DFT results

Crystal & System & Method & Remark & Segregation energy from a substitutional site in bulk Cu (negative if bound) [eV] \\
\hline
Sc impurity at the Σ9 (221)[1$\bar{1}$0] symmetric tilt grain boundary in face-centered cubic Cu & segregation site: most open Cu, boundary area per solute atom = 0.77 nm² & r²SCAN & this method missed its lab check & -0.62 \\